Computed values

nitrogen incorporated in place of oxygen in a low-density amorphous InGaZnO4 network (mass density 5.53 g/cm³), charge -1, as a nitride ion, with N bonded to Zn at 1.99 Å, In at 2.16 Å, In at 2.24 Å, In at 2.33 Å, In at 2.50 Å
functional: r2SCAN
remark: a learned potential made the glass
highest local vibrational mode frequency of the defect (harmonic, frozen host): 584 cm-1
Bader partial charge on that nitrogen: -1.56 e